Computed values

compound; symmetry; case; functional; result
BaSn2O2(OH)2; No. 11; -; r2SCAN+rVV10; "electron affinity (EA) of a single layer 2.49 eV; overall nucleus-to-nucleus thickness of the 2D sheet 5.82 angstrom; repeat distance per layer in the bulk 7.13 angstrom; shortest interlayer contact distance d_min 2.87 angstrom"
LuBr2Cl; No. 12; -; r2SCAN+rVV10; "electron affinity (EA) of a single layer 2.98 eV; overall nucleus-to-nucleus thickness of the 2D sheet 3.17 angstrom; repeat distance per layer in the bulk 6.29 angstrom; shortest interlayer contact distance d_min 3.85 angstrom"
TaRhS4; No. 31; -; r2SCAN+rVV10; "electron affinity (EA) of a single layer 5.51 eV; overall nucleus-to-nucleus thickness of the 2D sheet 3.20 angstrom; monolayer strain on release from the crystal 0.0 %; repeat distance per layer in the bulk 5.90 angstrom; shortest interlayer contact distance d_min 3.51 angstrom"
LuOAt; No. 129; -; r2SCAN+rVV10; "electron affinity (EA) of a single layer 2.62 eV; overall nucleus-to-nucleus thickness of the 2D sheet 6.06 angstrom; monolayer strain on release from the crystal 0.0 %; repeat distance per layer in the bulk 9.43 angstrom; shortest interlayer contact distance d_min 4.35 angstrom"
Ga2ZrI6; No. 148; -; r2SCAN+rVV10; "electron affinity (EA) of a single layer 4.07 eV; overall nucleus-to-nucleus thickness of the 2D sheet 3.35 angstrom; monolayer strain on release from the crystal 0.0 %; repeat distance per layer in the bulk 6.58 angstrom; shortest interlayer contact distance d_min 4.16 angstrom"
Bi2MgS4; No. 166; -; r2SCAN+rVV10; "electron affinity (EA) of a single layer 4.59 eV; overall nucleus-to-nucleus thickness of the 2D sheet 9.62 angstrom; monolayer strain on release from the crystal 0.0 %; repeat distance per layer in the bulk 12.47 angstrom; shortest interlayer contact distance d_min 3.65 angstrom"
TlTaOBr2Cl2; No. 5; -; r2SCAN+rVV10; "electron affinity (EA) of a single layer 5.00 eV; overall nucleus-to-nucleus thickness of the 2D sheet 3.71 angstrom; repeat distance per layer in the bulk 5.99 angstrom; shortest interlayer contact distance d_min 3.68 angstrom"
NbMoTe4; No. 6; -; r2SCAN+rVV10; "electron affinity (EA) of a single layer 5.09 eV; overall nucleus-to-nucleus thickness of the 2D sheet 3.74 angstrom; repeat distance per layer in the bulk 6.87 angstrom; shortest interlayer contact distance d_min 3.81 angstrom"
YSe2Cl2; No. 12; -; r2SCAN+rVV10; "electron affinity (EA) of a single layer 4.85 eV; overall nucleus-to-nucleus thickness of the 2D sheet 3.78 angstrom; repeat distance per layer in the bulk 6.33 angstrom; shortest interlayer contact distance d_min 3.51 angstrom"
MoO2Cl2 (dichlorodioxomolybdenum(VI)); No. 25; -; r2SCAN+rVV10; "electron affinity (EA) of a single layer 6.44 eV; overall nucleus-to-nucleus thickness of the 2D sheet 4.53 angstrom; repeat distance per layer in the bulk 7.97 angstrom; shortest interlayer contact distance d_min 3.44 angstrom"
NbTe2 (niobium(IV) telluride); No. 194; layer: kind 2 of 2; r2SCAN+rVV10; "electron affinity (EA) of a single layer 5.10 eV; net magnetisation M of the isolated layer 1 μB per formula unit; overall nucleus-to-nucleus thickness of the 2D sheet 3.66 angstrom; monolayer strain on release from the crystal 0.0 %; repeat distance per layer in the bulk 6.89 angstrom; shortest interlayer contact distance d_min 3.90 angstrom"
VSiTe3; No. 2; -; r2SCAN+rVV10; "electron affinity (EA) of a single layer 5.20 eV; net magnetisation M of the isolated layer 2 μB per formula unit; overall nucleus-to-nucleus thickness of the 2D sheet 3.58 angstrom; repeat distance per layer in the bulk 6.76 angstrom; shortest interlayer contact distance d_min 3.94 angstrom"